Calculated properties

- Mg6GeSb in P4/nmm, (103) surface: r2SCAN+rVV10 work function 2.99 eV
- La2BiO2 in #63: r2SCAN (remark: only rough, in a semimetal) ratio of the second-greatest to the greatest of the three principal plasma energies 0.94
- MnFeRu2Ga2(10-10) surface in #164: r2SCAN surface energy 2.09 J/m2
- LiSiC2 in I-4m2: HSE06 theoretical least direct gap 2.89 eV
- TiMoB2C in #160: PBEsol shear modulus 182 GPa, Young's modulus 453 GPa
- Cs2Mg8Te9 in Pm-3m: r2SCAN+rVV10 bulk modulus 17 GPa
- MgSc(CN2)N in #160: r2SCAN bulk modulus 139 GPa
- VO2F in #53: r2SCAN density 3.00 g/cm³, cohesive energy 5.39 eV/atom
- CsZnInAs2 in Pnma: GLLB-SC theoretical excess of the least direct gap over the band gap in GLLB-SC 0.00 eV
- Cu2GeTe2S in Imm2: r2SCAN volume 23.8 Å³/atom
- Ba2Cu2O5 in Pna21: strained cells' levels (r2SCAN, without spin-orbit coupling) holes' deformation potential 0.6 eV
- Se3S in #152, temperature: 600, bands: hse06, carriers: holes, doping: 19: strained cells' stresses (r2SCAN+rVV10) longitudinal modulus, as AMSET was given it 33 GPa
- Ca2Fe6AlTi6TaO24 in #148: r2SCAN+U density 5.15 g/cm³
- Ba2AlTaO6 in #225, temperature: 300, mass of: Ba, mass: 87.6: Boltzmann equation in the hybrid HSE06, with Ba's mass set to 87.6 share of the lattice thermal conductivity that is tunnelling between modes at 300 K by the Boltzmann equation in HSE06, with one element's mass changed 5.52 %, share of the heat-carrying phonons' scattering that is by four-phonon collisions at 300 K by the Boltzmann equation in HSE06, with one element's mass changed 4.3 %, free path beyond which half of the heat is carried at 300 K by the Boltzmann equation in HSE06, with one element's mass changed 31.7 nm, lattice thermal conductivity along a at 300 K by the Boltzmann equation in HSE06, with one element's mass changed 7.47 W/(m K), lattice thermal conductivity along b at 300 K by the Boltzmann equation in HSE06, with one element's mass changed 7.47 W/(m K), lattice thermal conductivity along c at 300 K by the Boltzmann equation in HSE06, with one element's mass changed 7.47 W/(m K)
- As2O3 in #4: r2SCAN+D4 energy of formation -1.29 eV/atom; vs lab value: As2O3 (claudetite, P21/c): formation enthalpy = -655.67 kJ/mol (298.15 K)
- Tl2Ag2HgZn3As4Se12 in P1: HSE06 theoretical band gap 2.04 eV
- Sr3Ir2O8(12-1) surface in #11: r2SCAN surface energy 0.79 J/m2
- IrP2 in Pbca: r2SCAN shear modulus 146 GPa, Young's modulus 355 GPa
- NaAu3Ga2Al2S8 in #55: r2SCANh (remark: without LO-TO splitting) top optical phonon 520 cm-1
- Sb5Te4 in #164: r2SCAN, from the Fermi surface mean plasma frequency 4.00 eV
- Cs2RbCa2VMo2O12 in C2/c: r2SCAN density 3.94 g/cm³, energy above competing phases 25 meV/atom, cohesive energy 5.41 eV/atom
- BaAu2SnTe4 in #23: a fit to the RPA's screening (on r2SCAN's bands) inverse range of the screening 1.15 Å⁻¹
- NaZn2(HPO4)(PO4) in #2: r2SCAN+rVV10 shear modulus 22 GPa, Young's modulus 57 GPa
- Ir3Si2 in #164: r2SCAN with the coupling to phonons Sommerfeld coefficient γ in r2SCAN 2.68 mJ/(mol K²)
- ThPt4Si in #191: PBEsol energy of formation -0.89 eV/atom
- Dy2S3 in #167: r2SCAN with independent particles and G0W0's gap Abbe number 19.7, spread of the onset of absorption between polarisations 0.02 eV, electronic permittivity by independent particles 5.12, limiting solar efficiency of a film 500 nm thick 0.0 %, absorption coefficient at 589 nm 0.00 per μm; vs lab value: Dy2S3 (γ, Th3P4-defect structure, I-43d): electronic permittivity = 7.8
- Cd2Ni3O8 in #12: r2SCAN+U bulk modulus 163 GPa
- Pb4Lu2O7 in #4: r2SCAN theoretical Kane energy of the transition across the least direct gap 1.26 eV
- CdBe3Te4 in #121, carriers: holes: PBEsol, with HSE06's band energies hole mobility from full matrix elements, along the best axis 420 cm²/(V s), hole mobility in the basal plane, where the crystal is tetragonal, trigonal or hexagonal 420 cm²/(V s), hole mobility along c, where the crystal is tetragonal, trigonal or hexagonal 310 cm²/(V s), weighted hole mobility, the mobility times the density-of-states mass to the power 3/2 72 cm²/(V s), momentum relaxation time of holes 87 fs, size of the Seebeck coefficient with 10¹⁸ holes per cm³, by that model 320 μV/K
- Sc2O2S in #164: r2SCAN density 3.78 g/cm³, energy above competing phases 7 meV/atom, cohesive energy 6.67 eV/atom
- BaTa2Si4O14 in #7: r2SCAN theoretical band gap 4.70 eV
- Y2In2Te3Se(11-20) surface in #160: r2SCAN surface energy 0.54 J/m2